First-principles data

Task: estimate the r2SCAN+D3(BJ) result for the (100) surface of B5As3Sb2 (C2) (7.8 Å film).
Answer: surface energy 1.9 J/m2

Task: estimate the DFT-PBEsol result for the neutral Co vacancy (4-fold site) in Co<sub>6</sub>MgSbAs<sub>3</sub> (P-6m2, #187) (supercell size: 33 atoms, reference: pure elements).
Answer: formation energy 0.1 eV

Q: What does r2SCAN+rVV10 give for a 2D form of monoclinic PbCdI4 (C2/m, monoclinic) (2 layers)?
A: The electron affinity is 3.8 eV.

Q: What does DFT (LDA) give for a neutral La vacancy (next to 2 Ge, 3 P and 1 Se) in La4GeP2Se (P2/m) (32-atom cell)?
A: The density of states within about 0.4 eV of the Fermi level is 0.453 states/eV per atom.

Task: estimate the DFT-r2SCAN result for a (001) slab of CsVSe<sub>2</sub> (cesium vanadium selenide) (C2/c, #15) (5.3 Å thin film).
Answer: largest spin moment on one atom 1.865 μB

Q: What does vdW-DF3-opt2 give for Ta5Rh4Pd (P4/mmm)?
A: The density of states within about 0.2 eV of the Fermi level is 0.754 states/eV per atom.

Q: What does PBEsol+SOC give for a (10-10) slab of UPtAl intermetallic (P-62m, #189) (5.9 Å thin film)?
A: The work function is 3.1 eV.

Q: What does DFT-r2SCAN give for Sc incorporated on the vanadium sublattice in YVO<sub>4</sub> (yttrium vanadium oxide) (I4<sub>1</sub>/amd, #141) (1 out of 6)?
A: The net spin moment of the cell is 2 μB and the largest spin moment on one atom is 0.388 μB.

Task: estimate the DFT (LDA) result for a (101) slab of Sr<sub>4</sub>IrAu intermetallic (P4/mmm, #123) (12.7 Å thin film).
Answer: work function 1.5 eV

Task: estimate the DFT (LDA) result for P incorporated on the Te sublattice (8-fold site) in Y<sub>7</sub>Co<sub>2</sub>Te<sub>2</sub> (yttrium cobalt telluride) (Imm2, #44) (1 out of 6).
Answer: density of states within about 0.4 eV of the Fermi level 0.948 states/eV per atom

Q: What does DFT-r2SCAN give for a (001) slab of NbPtAu intermetallic (Cmcm, #63) (4.6 Å thin film)?
A: The surface energy is 1.7 J/m2.

Q: What does DFT (LDA) give for beta′-AlNi<sub>2</sub>Ti?
A: The density of states within about 0.2 eV of the Fermi level is 0.862 states/eV per atom and the mean Fermi velocity is 3.069 10⁵ m/s.

Task: estimate the HLE17 result for a (11-20) slab of AlSrSiH (P3m1, #156) (12.6 Å thin film).
Answer: electron affinity 3.7 eV

Q: What does DFT-HSE06 give for a 2D slab of InSrBF<sub>6</sub> (P1, #1) (1 layer thick) (remark: doubtful: it includes the strain energy of another functional's geometry)?
A: The formation energy is -3.0 eV/atom.

Q: What does r2SCAN+rVV10 give for I incorporated on the S sublattice in HfCuNS (R-3m, #166) (1 out of 8)?
A: The substitution energy is 2.3 eV.

Q: What does DFT-PBEsol give for Fr<sub>4</sub>HfTe<sub>4</sub> (francium hafnium telluride) (I-42m, #121)?
A: The bulk modulus is 13 GPa.

Q: What does DFT (LDA) give for Bi substituting for Se in CoSe (R3m) (1 in 15) (remark: doubtful: it includes the strain energy of another functional's geometry)?
A: The substitution energy is 1.6 eV.

Task: estimate the DFT-r2SCAN result for a (100) slab of Na<sub>2</sub>CdTiO<sub>4</sub> (sodium cadmium titanium oxide) (I-4, #82) (10.2 Å thin film).
Answer: surface energy 0.9 J/m2

Task: estimate the DFT-PBEsol result for In incorporated on the Al sublattice in a sheet of AlAsSiS (1 out of 12) (remark: doubtful).
Answer: ionization potential 5.6 eV

Task: estimate the DFT (LDA) result for a (100) slab of IrRhNi<sub>2</sub> intermetallic (I-4m2, #119) (5.4 Å thin film).
Answer: work function 5.3 eV

Task: estimate the DFT-HSE06 result for In-site Si in tetragonal ordered In0.25Ga0.25Al0.5Sb (I-4) (1 in 5).
Answer: calculated widest gap near the Fermi level 1.125 eV and calculated gap between filled and empty levels 0.000 eV

Q: What does DFT-PBEsol give for Zn incorporated on the Fe sublattice in Fe-langasite Fe<sub>3</sub>Sr<sub>3</sub>Si<sub>2</sub>SbO<sub>14</sub> (1 out of 6) (remark: not the ground state)?
A: The net spin moment of the cell is 24 μB and the largest spin moment on one atom is 3.720 μB.

Task: estimate the v2-sregTM result for Ni incorporated on the Cu sublattice in chalcopyrite AlCuSe<sub>2</sub> (10% Ni doping).
Answer: calculated widest gap near the Fermi level 0.637 eV and calculated gap between filled and empty levels 0.637 eV
In the lab, undoped AlCuSe2 (chalcopyrite, I-42d) shows a band gap of 2.65 eV (110 K).

Q: What does DFT-r2SCAN give for Ta substituting for Sc (site 1 of 2) in cubic Sc2O3 (Ia-3) (1 in 16)?
A: The largest spin moment on one atom is 0.748 μB.

Q: What does DFT-r2SCAN give for Mn incorporated on the Mo sublattice (site 2 of 2) in beta-MoMgO<sub>4</sub> (C2/m, #12) (1 out of 4)?
A: The lattice constant a is 10.15 Å, the lattice constant b is 9.293 Å, the lattice constant c is 6.954 Å, the mean distance from the doped site to its 4 nearest neighbours is 1.649 Å and the change in volume per atom is -1.994 %.

Q: What does MACE-MPA-0 (machine-learned potential) give for LaYInGa intermetallic (F-43m, #216)?
A: The shear modulus (Hill average) is 20.05 GPa, the Young's modulus (Hill average) is 53.54 GPa, the elastic constant C11 is 69.51 GPa, the elastic constant C12 is 46.47 GPa, the elastic constant C44 is 29.05 GPa and the Poisson's ratio (Hill average) is 0.335.

Q: What does DFT-r2SCAN give for Si incorporated on the Ni sublattice in δ-Ni<sub>2</sub>Al<sub>3</sub> (P-3m1, #164) (1 out of 18)?
A: The substitution energy is 1.7 eV.

Q: What does DFT-PBEsol give for the (100) surface of PuOBr (P4/nmm) (6.1 Å film) (remark: doubtful)?
A: The density of states within about 0.2 eV of the Fermi level is 1.765 states/eV per atom and the spin polarisation near the Fermi level is 100 %.

Task: estimate the DFT-HSE06 result for Y<sub>4</sub>N<sub>2</sub>Te<sub>3</sub> (C2/m, #12).
Answer: calculated smallest direct gap 1.895 eV

Task: estimate the DFT-HSE06 result for HfCu<sub>8</sub>In<sub>3</sub> intermetallic (Cm, #8).
Answer: density of states within about 0.4 eV of the Fermi level 0.212 states/eV per atom

Task: estimate the EV93 result for CsRb<sub>2</sub>MgBr<sub>5</sub> (cesium rubidium magnesium bromide) (Immm, #71).
Answer: calculated band gap 4.3 eV

Task: estimate the r2SCAN+D3(BJ) result for neutral interstitial Br in VRbOBr<sub>4</sub> (C2, #5) (supercell size: 28 atoms, reference: pure elements).
Answer: formation energy 0.5 eV